Formula  Symmetry  Method  Result
Sn4AgNi3La2  P-4m2, No. 115  r2SCAN  reflectance at 450 nm 40 %; reflectance at 550 nm 47 %; reflectance at 633 nm 48 %; reflectance at 650 nm 46 %
SnAlZn2Rh4  P4/mmm, No. 123  r2SCAN  Rh 4d orbital occupancy per atom 8.6; occupied Rh 4d band center relative to the Fermi level -2.73 eV; Zn 3d orbital occupancy per atom 10; occupied Zn 3d band center relative to the Fermi level -7.43 eV; Al 3p orbital occupancy per atom 2.3; occupied Al 3p band center relative to the Fermi level -4.09 eV
BiAu3Pd4  I4/mmm, No. 139  r2SCAN  density of states at the Fermi level with spin-orbit coupling 0.39 per eV per atom
Ga3AuZr2  Fmmm, No. 69  r2SCAN  average Bader charge of Zr 1.40 e; average Bader charge of Au -1.43 e; average Bader charge of Ga -0.46 e
PuNaRb2OF5  I4mm, No. 107  r2SCAN+U  atomic volume 17.9 Å³/atom
Sn2AgCuLa  I-4m2, No. 119  r2SCAN  bare intraband plasma frequency ħω_p 4.30 eV; smallest eigenvalue of the unscreened plasma frequency tensor 4.19 eV; lowest plasmon energy 12.70 eV; solar absorptance α_s (opaque) 45 %; visible light transmittance of a 10 nm film 25 %; spectral width of the hyperbolic regime 0.00 eV
AuPd6Sb  P4/mmm, No. 123  r2SCAN  density of states at the Fermi level with spin-orbit coupling 0.68 per eV per atom
Rh4Np3P4  Immm, No. 71  r2SCAN  computed band gap with SOC 0.00 eV
Fe5NbZr2B2  P4/mbm, No. 127  r2SCAN  bare intraband plasma frequency ħω_p 2.56 eV; lowest plasmon energy 20.37 eV; solar absorptance α_s (opaque) 44 %; visible light transmittance of a 10 nm film 12 %; spectral width of the hyperbolic regime 0.00 eV; mean imaginary part of the interband dielectric function from 800 to 2500 nm 22
Au4Sn  C2/m  r2SCAN  L* 89; CIE 1976 a* coordinate -2; b* 8; colour coordinate C* (CIELAB) 8
PbNaRb3O4  P2_1/c, No. 14  r2SCAN  V_zz at the Na nucleus -0.76 ×10²¹ V/m²; EFG asymmetry parameter η at the Na site 0.62; abs(C_Q) for Na 1.91 MHz; Na NQR frequency ν_NQR (highest line) 1.01 MHz; V_zz at the Pb nucleus 4.77 ×10²¹ V/m²; EFG asymmetry parameter η at the Pb site 0.16
In4PdSc5  P4/mmm, No. 123  r2SCAN  ⟨V_Bader⟩(Sc) 13.1 Å³; ⟨V_Bader⟩(Pd) 25.5 Å³; ⟨V_Bader⟩(In) 30.9 Å³
Mn3BiO8  P4_332, No. 212  r2SCAN+U  bandgap pressure coefficient α_P 0.6 meV/GPa; computed change in band gap per unit volumetric strain -0.06 eV; computed logarithmic volume derivative of the minimum direct bandgap -3.72 eV; relative change in magnetic moment per unit volumetric strain, (dM/M)/(dV/V) 0.57; incompressibility K 97.1 GPa
TlCu3S3  Pm-3n  r2SCAN  atomic volume 19.1 Å³/atom
AgYP2Se6  P-31c, No. 163  r2SCAN+rVV10  V_zz at the Ag nucleus -1.61 ×10²¹ V/m²; EFG asymmetry parameter η at the Ag site 0.00; V_zz at the Y nucleus -2.77 ×10²¹ V/m²; EFG asymmetry parameter η at the Y site 0.00; V_zz at the P nucleus -0.037 ×10²¹ V/m²; EFG asymmetry parameter η at the P site 0.00
GaAgGeSe4  I-4, No. 82  r2SCAN+rVV10 shifted to the HSE06 gap  ordinary index n_o at 589 nm (E ⊥ c) 3.12; refractive index along the c axis at 589 nm 3.07
Na(ClO2)F2  Cmcm  r2SCAN  density of states effective mass for electrons 13 m₀; conduction band effective density of states N_c at 300 K 1.1e+21 per cm³; gap to the next-higher conduction band 0.00 eV; m_h 2.8 m₀; m_dh* 12 m₀; effective density of states in the valence band at 300 K 9.9e+20 per cm³
OsMg2H4  Cmcm, No. 63  r2SCAN  computed min. direct gap 2.30 eV; computed band gap with SOC 1.70 eV
ordered In0.5Al0.5N  Pmc2_1, No. 26  r2SCAN  m_e* along a 0.21 m₀; electron effective mass along c 0.21 m₀; electron effective mass along the b axis 0.22 m₀
Mo5VTa6  Immm, No. 71  r2SCAN  bulk modulus 227 GPa
Fe6Ta7  R-3m, No. 166  r2SCAN  orbital-resolved DOS at E_F for Ta 5d (eV⁻¹ per Ta atom) 0.67; orbital-resolved DOS at E_F for Fe 3d (eV⁻¹ per Fe atom) 0.57
RhMgCa2Ba  P4/mmm, No. 123  r2SCAN  net magnetic moment μ 0.14 μB per atom
TiZr2Pb3O9  Cm, No. 8  HSE06  computed min. direct gap 4.10 eV; computed band gap with SOC 3.51 eV; computed smallest direct gap including spin–orbit coupling (SOC) 3.81 eV
Ca4Ag2AuZn  R-3m  r2SCAN  L* 75; CIE 1976 a* coordinate 3; b* 1; colour coordinate C* (CIELAB) 3